Relaxed structures from a DFT study of an N vacancy near the interface of HfO2 on GaN(0001)

They can include metastable forms and reference structures, such as a clean host or a free molecule. Learned potentials proposed many of the starting structures, and made any amorphous part.

A periodic cell (Ga75H4Hf36N74O73, net moment 1 μB), relaxed in HSE06:
262
Lattice="11.4785 0 0 -0.4415 11.47 0 0.3635 -0.1144 23.3649" pbc="T T T"
N 6.741 0.434 0.085
N 8.969 2.617 0.094
N 5.795 3.409 0.087
N 2.582 4.001 0.121
N 1.858 7.037 0.12
N 10.309 7.898 0.102
N 0.587 1.629 0.193
N 10.991 4.739 0.154
N 4.897 6.417 0.15
N 7.035 8.646 0.223
N 4.191 9.358 0.229
N 8.034 5.661 0.286
N 9.355 10.93 0.327
N 3.697 1.014 0.371
Ga 0.639 8.535 0.588
Ga 4.385 4.595 0.727
Ga 8.864 9.077 0.746
Ga 2.829 10.628 0.744
Ga 8.51 0.853 0.784
Ga 10.749 2.93 0.831
Ga 7.567 3.807 0.785
Ga 1.271 5.289 0.796
Ga 9.866 6.134 0.833
Ga 5.419 1.651 0.873
Ga 2.265 2.224 0.901
Ga 3.545 7.629 0.915
Ga 5.871 10.086 0.853
Ga -0.304 11.404 0.948
Ga 6.646 6.876 0.959
N 4.447 4.585 2.727
N 8.963 9.093 2.749
N 2.744 10.665 2.74
N 8.491 0.747 2.752
N 5.395 1.541 2.805
N 2.281 2.269 2.836
N 10.693 2.988 2.799
N 7.586 3.814 2.759
N 1.348 5.344 2.763
N 9.787 6.095 2.789
N 3.505 7.63 2.844
N 5.854 9.965 2.806
N 6.656 6.86 2.863
N -0.344 11.377 2.854
Ga 0.99 10.044 3.338
Ga 6.729 0.27 3.429
Ga 3.617 0.981 3.402
Ga 8.913 2.527 3.41
Ga 5.802 3.34 3.396
Ga 2.697 4.079 3.405
Ga 11.089 4.79 3.42
Ga 8.02 5.59 3.436
Ga 4.861 6.349 3.435
Ga 7.17 8.656 3.421
Ga 4.067 9.415 3.4
Ga 9.339 10.892 3.406
Ga 0.525 1.725 3.455
Ga 1.679 7.148 3.457
Ga 10.315 7.842 3.474
N 0.959 10.122 5.332
N 6.713 0.234 5.37
N 3.609 0.979 5.353
N 0.508 1.742 5.395
N 8.906 2.519 5.374
N 5.808 3.305 5.351
N 2.709 4.06 5.364
N 11.097 4.805 5.385
N 8.017 5.583 5.386
N 4.915 6.352 5.38
N 1.822 7.099 5.416
N 10.205 7.867 5.431
N 7.141 8.643 5.375
N 4.057 9.398 5.359
N 9.335 10.915 5.362
Ga 8.475 0.729 6.01
Ga 5.379 1.504 5.965
Ga 2.284 2.26 5.974
Ga 10.669 3.024 6.029
Ga 7.579 3.795 5.996
Ga 4.479 4.569 5.992
Ga 1.38 5.317 6.026
Ga 9.78 6.08 6.038
Ga 6.685 6.865 6.01
Ga 3.592 7.625 6.009
Ga 0.497 8.369 6.041
Ga 8.89 9.148 6.042
Ga 5.815 9.916 5.997
Ga 2.721 10.66 5.974
Ga 11.111 11.412 5.976
N 11.546 -0.031 7.936
N 5.39 1.487 7.905
N 2.286 2.262 7.92
N 7.59 3.79 7.948
N 4.493 4.566 7.935
N 5.807 9.905 7.948
N 2.718 10.667 7.928
N 8.475 0.716 7.964
N 10.677 3.035 8.004
N 1.384 5.322 7.99
N 9.78 6.087 7.995
N 6.682 6.867 7.972
N 3.587 7.621 7.971
N 0.492 8.377 7.995
N 8.893 9.152 7.996
Ga 3.623 0.99 8.524
Ga 5.811 3.266 8.53
Ga 2.735 4.038 8.547
Ga 6.698 0.209 8.579
Ga 0.54 1.737 8.584
Ga 8.897 2.496 8.579
Ga 11.1 4.832 8.647
Ga 8.003 5.585 8.59
Ga 4.912 6.349 8.596
Ga 1.826 7.113 8.61
Ga 10.198 7.874 8.649
Ga 7.127 8.656 8.638
Ga 4.048 9.406 8.591
Ga 0.948 10.176 8.566
Ga 9.363 10.924 8.638
N 3.646 1 10.449
N 6.705 0.194 10.525
N 5.819 3.248 10.456
N 2.769 4.03 10.483
N 7.981 5.58 10.538
N 4.034 9.413 10.548
N 0.941 10.193 10.499
N 0.571 1.756 10.559
N 8.896 2.477 10.551
N 4.884 6.348 10.562
N 1.803 7.111 10.594
N 10.192 7.874 10.607
N 7.118 8.671 10.59
N 9.385 10.932 10.602
N 11.109 4.847 10.655
Ga 5.399 1.484 11.149
Ga 2.375 2.259 11.118
Ga 10.679 3.018 11.065
Ga 7.551 3.776 11.051
Ga 4.531 4.521 11.116
Ga 1.473 5.272 11.134
Ga 6.671 6.887 11.146
Ga 0.473 8.444 11.118
Ga 2.712 10.714 11.079
Ga 8.446 0.663 11.163
Ga 3.571 7.651 11.187
Ga 11.586 -0.025 11.251
Ga 9.706 6.114 11.296
Ga 8.883 9.155 11.338
Ga 5.776 9.935 11.267
O 5.366 1.274 12.949
O 10.603 2.782 12.914
O 7.518 3.672 12.919
O 4.808 4.224 12.943
O 2.067 5.268 12.945
H 8.858 9.252 12.893
O 2.508 11.029 12.86
O 2.506 2.388 13.012
O 6.414 6.887 12.987
O 0.643 8.628 12.991
O 0.341 0.083 13.121
O 8.31 0.607 13.088
O 9.266 6.238 13.069
O 3.402 7.862 13.073
O 5.653 9.918 13.127
Hf 8.822 2.464 13.894
Hf 1.548 7.049 13.889
Hf 0.705 1.932 13.978
Hf 6.445 5.094 14.084
Hf 3.925 0.829 14.159
Hf 5.149 8.034 14.181
Hf 3.352 4.347 14.334
Hf 1.237 10.203 14.33
O 4.714 6.03 14.614
Hf 6.89 11.078 14.619
O 11.45 5.993 14.684
O 8.992 4.1 15.039
Hf 9.44 6.191 15.004
O 6.822 9.004 14.981
O 1.886 0.812 15.146
O 1.492 3.416 15.193
O 3.092 10.46 15.16
O 10.469 1.838 15.352
O 3.984 2.534 15.446
O 2.428 5.917 15.421
O 5.58 0.39 15.537
O 7.757 1.711 15.505
O 1.459 8.289 15.471
O 7.443 6.295 15.562
O 6.033 4.09 15.776
O -0.141 10.17 15.794
O 8.551 10.731 15.865
O 4.293 8.38 16.105
O 9.698 7.946 16.223
Hf 0.707 4.955 16.321
Hf 10.725 0.187 16.669
Hf 6.025 2.223 16.695
Hf 7.847 8.861 16.66
Hf 4.204 10.39 16.845
Hf 9.378 3.145 16.885
O 9.985 5.276 16.852
Hf 2.537 2.215 17.031
Hf 2.99 7.126 17.006
O 6.246 10.172 17.132
Hf 0.01 8.589 17.164
O 4.66 5.861 17.316
O 2.44 4.346 17.355
Hf 6.687 5.462 17.411
O 0.852 1.222 17.543
O 0.755 6.601 17.489
O 7.551 3.455 17.572
O 11.376 3.623 17.609
O 3.564 0.519 17.693
O 6.914 7.502 17.894
O 2.072 8.898 17.861
O 9.811 1.452 18.019
O 4.432 2.824 18.099
O 10.633 10.205 18.175
O 6.122 0.919 18.348
O 8.201 9.568 18.669
Hf 3.84 4.725 18.797
O 8.419 5.808 18.827
O 4.437 9.838 18.837
Hf 10.382 5.627 18.855
O 3.084 6.721 19.08
O 10.492 7.651 19.11
Hf 11.536 2.28 19.185
O 5.879 4.84 19.241
Hf 6.386 10.565 19.161
O 2.132 2.744 19.332
Hf 4.339 1.139 19.611
O 10.086 3.736 19.65
Hf 7.891 7.592 19.725
Hf 2.862 8.944 19.712
Hf 9.655 10.477 19.936
O 11.38 0.581 20.288
O 2.361 10.765 20.288
O 8.365 0.161 20.42
O 6.444 8.921 20.449
O 5.724 0.055 20.735
O 5.565 2.498 20.697
O 1.37 5.132 20.778
O 1.377 7.916 20.851
O 3.918 4.706 20.951
O 9.055 8.733 20.98
Hf 6.178 4.395 21.149
O 10.076 5.91 21.07
O 4.015 7.955 21.132
O 6.88 6.46 21.191
O 11.178 9.878 21.212
O 2.979 1.504 21.332
O 11.685 2.851 21.291
O 7.951 3.406 21.278
Hf 10.86 7.838 21.274
Hf 2.146 3.36 21.446
Hf 2.668 6.449 21.412
Hf 7.108 1.329 21.489
Hf 1.46 -0.009 21.554
Hf 10.013 3.934 21.681
Hf 5.783 8.036 22.087
H 3.997 1.005 22.72
H 8.289 5.78 22.661
H 9.809 10.793 22.681
N 1.416 10.242 23.349

A periodic cell (Ga75H4Hf36N74O73, charge -2, net moment 1 μB), relaxed in HSE06:
262
Lattice="11.4785 0 0 -0.4415 11.47 0 0.3635 -0.1144 23.3649" pbc="T T T"
N 6.739 0.434 0.086
N 8.965 2.615 0.086
N 5.79 3.412 0.074
N 2.573 4 0.131
N 10.983 4.739 0.122
N 4.887 6.42 0.145
N 1.843 7.015 0.094
N 10.244 7.883 0.061
N 0.585 1.651 0.185
N 7.021 8.646 0.226
N 4.183 9.359 0.215
N 8.012 5.652 0.276
N 9.36 10.925 0.327
N 3.705 1.035 0.368
Ga 4.377 4.6 0.732
Ga 2.816 10.641 0.727
Ga 8.516 0.845 0.785
Ga 10.745 2.937 0.833
Ga 7.563 3.802 0.785
Ga 1.26 5.305 0.818
Ga 9.847 6.133 0.832
Ga 0.597 8.573 0.81
Ga 8.86 9.068 0.769
Ga 5.422 1.654 0.883
Ga 2.263 2.221 0.92
Ga 3.499 7.631 0.926
Ga 5.858 10.082 0.867
Ga -0.278 11.393 0.94
Ga 6.636 6.874 0.968
N 4.44 4.582 2.73
N 2.809 10.723 2.713
N 8.503 0.729 2.755
N 5.412 1.55 2.812
N 2.282 2.275 2.849
N 10.691 2.975 2.8
N 7.568 3.788 2.758
N 1.34 5.345 2.77
N 9.723 6.019 2.774
N 3.48 7.626 2.845
N 8.978 9.061 2.762
N 5.86 9.954 2.814
N 6.638 6.851 2.87
N -0.313 11.363 2.85
Ga 1.064 9.95 3.263
Ga 6.735 0.261 3.426
Ga 3.63 0.993 3.402
Ga 8.912 2.515 3.405
Ga 5.793 3.341 3.401
Ga 2.676 4.097 3.404
Ga 11.082 4.791 3.412
Ga 7.992 5.567 3.435
Ga 4.827 6.362 3.43
Ga 10.409 7.757 3.436
Ga 7.186 8.645 3.422
Ga 4.046 9.412 3.389
Ga 9.374 10.862 3.397
Ga 0.526 1.701 3.452
Ga 1.524 7.26 3.478
N 6.707 0.234 5.375
N 3.606 0.985 5.362
N 0.497 1.748 5.401
N 8.896 2.516 5.378
N 5.798 3.307 5.362
N 2.699 4.06 5.373
N 11.083 4.804 5.392
N 7.999 5.576 5.396
N 4.904 6.353 5.386
N 7.129 8.642 5.383
N 4.046 9.402 5.363
N 0.948 10.148 5.373
N 9.331 10.913 5.366
N 1.816 7.093 5.47
N 10.181 7.861 5.45
Ga 8.472 0.722 6.003
Ga 5.371 1.503 5.965
Ga 2.275 2.26 5.97
Ga 10.661 3.027 6.024
Ga 7.57 3.792 5.997
Ga 4.465 4.573 5.99
Ga 1.368 5.323 6.025
Ga 9.768 6.086 6.035
Ga 6.673 6.863 6.006
Ga 3.572 7.628 6.004
Ga 0.482 8.381 6.022
Ga 8.887 9.14 6.035
Ga 5.801 9.913 5.99
Ga 2.7 10.661 5.971
Ga 11.11 11.411 5.979
N 5.381 1.488 7.913
N 2.275 2.262 7.927
N 4.483 4.566 7.942
N 2.713 10.669 7.942
N 11.528 -0.023 7.955
N 8.463 0.716 7.968
N 10.664 3.035 8.012
N 7.579 3.789 7.957
N 1.37 5.315 8.007
N 9.766 6.082 8.008
N 6.672 6.866 7.98
N 3.581 7.624 7.984
N 0.476 8.379 8.008
N 8.879 9.156 8.007
N 5.798 9.906 7.952
Ga 3.612 0.989 8.523
Ga 5.8 3.267 8.531
Ga 2.722 4.037 8.547
Ga 6.688 0.208 8.579
Ga 0.527 1.739 8.586
Ga 8.887 2.494 8.58
Ga 11.086 4.832 8.65
Ga 7.993 5.584 8.593
Ga 4.9 6.351 8.596
Ga 1.812 7.115 8.598
Ga 10.187 7.874 8.645
Ga 7.117 8.657 8.636
Ga 4.038 9.408 8.593
Ga 0.936 10.177 8.557
Ga 9.35 10.924 8.641
N 6.693 0.195 10.532
N 3.634 1.001 10.453
N 5.809 3.248 10.461
N 2.76 4.028 10.489
N 7.969 5.578 10.549
N 0.929 10.192 10.502
N 0.56 1.758 10.569
N 8.883 2.474 10.559
N 4.873 6.347 10.569
N 1.792 7.109 10.598
N 10.178 7.872 10.616
N 7.105 8.671 10.595
N 4.025 9.413 10.557
N 9.371 10.932 10.613
N 11.097 4.846 10.668
Ga 5.384 1.484 11.149
Ga 2.364 2.258 11.121
Ga 10.666 3.017 11.071
Ga 7.541 3.773 11.059
Ga 4.52 4.521 11.12
Ga 1.464 5.272 11.134
Ga 6.659 6.888 11.146
Ga 0.463 8.441 11.116
Ga 2.699 10.713 11.08
Ga 8.432 0.662 11.172
Ga 3.558 7.651 11.186
Ga 11.575 -0.027 11.251
Ga 9.694 6.114 11.307
Ga 8.871 9.153 11.34
Ga 5.764 9.935 11.273
O 5.337 1.283 12.949
O 10.586 2.778 12.92
O 7.513 3.67 12.931
O 4.8 4.225 12.947
O 2.061 5.262 12.949
H 8.843 9.246 12.897
O 2.498 11.023 12.864
O 2.498 2.382 13.017
O 6.41 6.892 12.99
O 0.632 8.618 12.996
O 0.328 0.078 13.122
O 8.29 0.604 13.101
O 9.259 6.227 13.087
O 3.391 7.86 13.075
O 5.642 9.918 13.136
Hf 8.812 2.455 13.912
Hf 1.539 7.04 13.894
Hf 0.691 1.929 13.981
Hf 6.438 5.098 14.088
Hf 3.904 0.834 14.165
Hf 5.14 8.038 14.181
Hf 3.346 4.34 14.342
Hf 1.227 10.195 14.336
O 4.708 6.036 14.612
Hf 6.883 11.073 14.646
O 11.446 5.984 14.694
Hf 9.439 6.172 15.023
O 6.817 8.991 14.984
O 1.862 0.797 15.141
O 8.992 4.087 15.06
O 1.492 3.415 15.187
O 3.082 10.46 15.164
O 10.459 1.821 15.345
O 2.423 5.904 15.429
O 5.564 0.403 15.53
O 7.75 1.702 15.522
O 3.961 2.537 15.46
O 1.469 8.275 15.474
O 7.442 6.283 15.569
O 6.023 4.084 15.766
O 11.323 10.142 15.792
O 8.548 10.716 15.856
O 4.292 8.389 16.101
O 9.683 7.929 16.227
Hf 0.703 4.941 16.338
Hf 10.727 0.175 16.666
Hf 5.997 2.228 16.707
Hf 7.838 8.854 16.668
Hf 4.202 10.407 16.846
Hf 9.374 3.132 16.911
O 10.004 5.248 16.878
Hf 2.985 7.141 16.996
Hf 2.506 2.221 17.068
O 6.244 10.192 17.112
Hf -0.008 8.581 17.195
O 4.653 5.849 17.299
O 2.419 4.358 17.392
Hf 6.671 5.461 17.424
O 0.85 1.152 17.55
O 11.411 3.521 17.53
O 0.733 6.593 17.507
O 7.534 3.459 17.58
O 3.567 0.533 17.676
O 6.891 7.506 17.893
O 2.039 8.903 17.864
O 9.793 1.43 18.013
O 4.43 2.851 18.103
O 10.605 10.204 18.17
O 6.097 0.914 18.337
O 8.17 9.574 18.668
Hf 3.826 4.762 18.821
O 8.413 5.832 18.828
O 4.43 9.808 18.814
Hf 10.379 5.683 18.874
O 3.109 6.756 19.042
O 10.463 7.696 19.082
Hf 11.536 2.261 19.18
Hf 6.358 10.569 19.168
O 2.146 2.631 19.289
O 5.869 4.868 19.252
Hf 4.303 1.175 19.615
O 10.105 3.748 19.6
Hf 7.864 7.608 19.738
Hf 2.842 8.95 19.716
Hf 9.635 10.477 19.935
O 2.369 10.8 20.249
O 11.313 0.6 20.302
O 8.332 0.16 20.416
O 6.418 8.927 20.461
O 5.697 0.068 20.727
O 5.568 2.51 20.684
O 1.46 5.09 20.677
O 1.363 7.887 20.806
O 3.947 4.707 20.978
O 10.124 5.912 21.04
O 9.042 8.738 20.978
O 3.997 7.951 21.127
Hf 6.169 4.409 21.17
O 6.882 6.464 21.196
O 11.184 9.888 21.166
O 2.994 1.531 21.34
O 11.691 2.869 21.264
O 7.955 3.411 21.264
Hf 10.858 7.87 21.335
Hf 2.653 6.465 21.444
Hf 1.468 0.005 21.548
Hf 7.09 1.334 21.495
Hf 2.152 3.366 21.5
Hf 10.018 3.934 21.666
Hf 5.761 8.041 22.119
H 4.004 1.041 22.721
H 8.255 5.776 22.654
H 9.81 10.781 22.682
N 1.431 10.298 23.259
